DFT results

Compound & Symmetry & Case & Method & Remark & Result \\
\hline
D022 NbPd₃ & - & - & r²SCAN + SOC + Boltzmann transport & the same calculation in r2SCAN missed its lab check & electron mean free path λ along a at 295 K, from the ρλ product and the phonon-limited resistivity 10.4 nm; phonon-limited electron mean free path at 295 K along the c axis, calculated as ρλ divided by the phonon-limited resistivity 9.83 nm; current-weighted electron MFP along a at 295 K 12.1 nm; current-weighted electron mean free path along the c axis at 295 K 12.2 nm \\
delta-Ni₅Ga₃ & - & cell chosen so that a < b & PBEsol + Boltzmann transport & the same calculation in r2SCAN missed its lab check & electron mean free path λ along a at 295 K, from the ρλ product and the phonon-limited resistivity 9.66 nm; b-axis electron mean free path at 295 K, ρλ/ρ_ph 9.86 nm; phonon-limited electron mean free path at 295 K along the c axis, calculated as ρλ divided by the phonon-limited resistivity 9.58 nm; current-weighted electron MFP along a at 295 K 11.0 nm; b-axis electron mean free path at 295 K (current-weighted average) 11.1 nm; current-weighted electron mean free path along the c axis at 295 K 10.5 nm \\
L12 ScPd₃ & Pm-3m & - & r²SCAN + Boltzmann transport & this method missed its lab check & electron mean free path λ at 295 K, from the ρλ product and the phonon-limited resistivity 10.7 nm; electronic mean free path at 295 K, weighted by contribution to the current 15.7 nm \\
body-centered cubic Mo & - & - & RPBE + Boltzmann transport & - & electron mean free path λ at 295 K, from the ρλ product and the phonon-limited resistivity 10.7 nm; electronic mean free path at 295 K, weighted by contribution to the current 12.4 nm \\
Al1 Li2 Rh1 & F-43m & - & r²SCAN + SOC + Boltzmann transport & the same calculation in r2SCAN missed its lab check & electron mean free path λ at 295 K, from the ρλ product and the phonon-limited resistivity 12.8 nm; electronic mean free path at 295 K, weighted by contribution to the current 13.3 nm \\
Be2 Nb3 & P4/mbm & - & r²SCAN + Boltzmann transport & this method missed its lab check; the mean free path is too short for Boltzmann transport to be reliable & electron mean free path λ along a at 295 K, from the ρλ product and the phonon-limited resistivity 2.22 nm; phonon-limited electron mean free path at 295 K along the c axis, calculated as ρλ divided by the phonon-limited resistivity 2.58 nm; current-weighted electron MFP along a at 295 K 2.57 nm; current-weighted electron mean free path along the c axis at 295 K 2.89 nm \\
Ti₂InC MAX phase & - & - & r²SCAN + SOC + Boltzmann transport & the same calculation in r2SCAN missed its lab check & electron mean free path λ along a at 295 K, from the ρλ product and the phonon-limited resistivity 16.8 nm; phonon-limited electron mean free path at 295 K along the c axis, calculated as ρλ divided by the phonon-limited resistivity 18.2 nm; current-weighted electron MFP along a at 295 K 18.4 nm; current-weighted electron mean free path along the c axis at 295 K 18.3 nm \\
Ga3 Lu1 & Pm-3m & - & PBEsol + Boltzmann transport & the same calculation in r2SCAN missed its lab check & electron mean free path λ at 295 K, from the ρλ product and the phonon-limited resistivity 7.78 nm; electronic mean free path at 295 K, weighted by contribution to the current 8.59 nm \\
Al2 Ni1 Sc1 & Cmcm & - & RPBE + Boltzmann transport & the same calculation in r2SCAN missed its lab check & electron mean free path λ along a at 295 K, from the ρλ product and the phonon-limited resistivity 8.93 nm; b-axis electron mean free path at 295 K, ρλ/ρ_ph 7.06 nm; phonon-limited electron mean free path at 295 K along the c axis, calculated as ρλ divided by the phonon-limited resistivity 8.68 nm; current-weighted electron MFP along a at 295 K 9.88 nm; b-axis electron mean free path at 295 K (current-weighted average) 7.90 nm; current-weighted electron mean free path along the c axis at 295 K 9.25 nm \\
Mg₂Ni₃Si Laves phase & - & - & RPBE + Boltzmann transport & the same calculation in r2SCAN missed its lab check & electron mean free path λ along a at 295 K, from the ρλ product and the phonon-limited resistivity 11.1 nm; phonon-limited electron mean free path at 295 K along the c axis, calculated as ρλ divided by the phonon-limited resistivity 12.5 nm; current-weighted electron MFP along a at 295 K 13.4 nm; current-weighted electron mean free path along the c axis at 295 K 13.7 nm \\
Au3 Cu1 & Pm-3m & - & r²SCAN + Boltzmann transport & this method missed its lab check & electron mean free path λ at 295 K, from the ρλ product and the phonon-limited resistivity 20.8 nm; electronic mean free path at 295 K, weighted by contribution to the current 22.9 nm \\
Mo2CoB2 & Immm & - & r²SCAN + SOC + Boltzmann transport & the same calculation in r2SCAN missed its lab check & electron mean free path λ along a at 295 K, from the ρλ product and the phonon-limited resistivity 4.99 nm; b-axis electron mean free path at 295 K, ρλ/ρ_ph 5.31 nm; phonon-limited electron mean free path at 295 K along the c axis, calculated as ρλ divided by the phonon-limited resistivity 5.14 nm; current-weighted electron MFP along a at 295 K 5.30 nm; b-axis electron mean free path at 295 K (current-weighted average) 5.77 nm; current-weighted electron mean free path along the c axis at 295 K 5.52 nm \\
Nb1 Rh3 & P6₃/mmc & - & r²SCAN + SOC + Boltzmann transport & the same calculation in r2SCAN missed its lab check & electron mean free path λ along a at 295 K, from the ρλ product and the phonon-limited resistivity 8.65 nm; phonon-limited electron mean free path at 295 K along the c axis, calculated as ρλ divided by the phonon-limited resistivity 7.72 nm; current-weighted electron MFP along a at 295 K 10.6 nm; current-weighted electron mean free path along the c axis at 295 K 9.60 nm \\
In1 Li2 Mg1 & Fm-3m & - & PBEsol + Boltzmann transport & the same calculation in r2SCAN missed its lab check & electron mean free path λ at 295 K, from the ρλ product and the phonon-limited resistivity 12.6 nm; electronic mean free path at 295 K, weighted by contribution to the current 13.3 nm \\
A15 Mo₃Si & - & - & PBEsol + Boltzmann transport & the same calculation in r2SCAN missed its lab check & electron mean free path λ at 295 K, from the ρλ product and the phonon-limited resistivity 7.67 nm; electronic mean free path at 295 K, weighted by contribution to the current 7.97 nm \\
B2 Ta3 & P4/mbm & - & RPBE + Boltzmann transport & the same calculation in r2SCAN missed its lab check & electron mean free path λ along a at 295 K, from the ρλ product and the phonon-limited resistivity 15.1 nm; phonon-limited electron mean free path at 295 K along the c axis, calculated as ρλ divided by the phonon-limited resistivity 16.2 nm; current-weighted electron MFP along a at 295 K 16.4 nm; current-weighted electron mean free path along the c axis at 295 K 17.0 nm \\
tetragonal YC₂ & I4/mmm & - & PBEsol + Boltzmann transport & the same calculation in r2SCAN missed its lab check & electron mean free path λ along a at 295 K, from the ρλ product and the phonon-limited resistivity 7.61 nm; phonon-limited electron mean free path at 295 K along the c axis, calculated as ρλ divided by the phonon-limited resistivity 8.93 nm; current-weighted electron MFP along a at 295 K 8.28 nm; current-weighted electron mean free path along the c axis at 295 K 8.90 nm \\
η2-CuAl & - & - & PBEsol + Boltzmann transport & the same calculation in r2SCAN missed its lab check & electron mean free path at 295 K, as ρλ over the phonon-limited resistivity, xx, along a 25.7 nm; effective electron mean free path at 295 K, ρλ divided by phonon-limited ρ, along b (yy) 27.5 nm; zz component of the electron MFP at 295 K from the ρλ product over the phonon-limited resistivity 24.8 nm; current-weighted electron mean free path at 295 K, xx, along a 27.6 nm; λ_yy, current-weighted, at 295 K, along b 28.4 nm; current-weighted mean free path λ_zz at 295 K 26.6 nm \\
LiPt & P-6m2 & - & r²SCAN + Boltzmann transport & this method missed its lab check & electron mean free path λ along a at 295 K, from the ρλ product and the phonon-limited resistivity 21.8 nm; phonon-limited electron mean free path at 295 K along the c axis, calculated as ρλ divided by the phonon-limited resistivity 28.9 nm; current-weighted electron MFP along a at 295 K 23.1 nm; current-weighted electron mean free path along the c axis at 295 K 29.8 nm \\
β-MgPd₃ & - & - & r²SCAN + SOC + Boltzmann transport & the same calculation in r2SCAN missed its lab check & electron mean free path λ at 295 K, from the ρλ product and the phonon-limited resistivity 9.41 nm; electronic mean free path at 295 K, weighted by contribution to the current 13.6 nm \\
4H-Ag & P6₃/mmc & - & RPBE + Boltzmann transport & - & electron mean free path λ along a at 295 K, from the ρλ product and the phonon-limited resistivity 37.5 nm; phonon-limited electron mean free path at 295 K along the c axis, calculated as ρλ divided by the phonon-limited resistivity 39.9 nm; current-weighted electron MFP along a at 295 K 38.8 nm; current-weighted electron mean free path along the c axis at 295 K 40.6 nm \\
Heusler Ru₂NbAl & - & - & PBEsol + Boltzmann transport & the same calculation in r2SCAN missed its lab check; it has a gap in HSE06, so may be no metal & electron mean free path λ at 295 K, from the ρλ product and the phonon-limited resistivity 31.7 nm; electronic mean free path at 295 K, weighted by contribution to the current 33.7 nm \\
Ca1 Cu2 Si2 & I4/mmm & - & RPBE + Boltzmann transport & the same calculation in r2SCAN missed its lab check & electron mean free path λ along a at 295 K, from the ρλ product and the phonon-limited resistivity 13.9 nm; phonon-limited electron mean free path at 295 K along the c axis, calculated as ρλ divided by the phonon-limited resistivity 14.0 nm; current-weighted electron MFP along a at 295 K 14.6 nm; current-weighted electron mean free path along the c axis at 295 K 14.5 nm \\
fcc Ir & - & - & r²SCAN + Boltzmann transport & - & electron mean free path λ at 295 K, from the ρλ product and the phonon-limited resistivity 8.01 nm; electronic mean free path at 295 K, weighted by contribution to the current 8.63 nm \\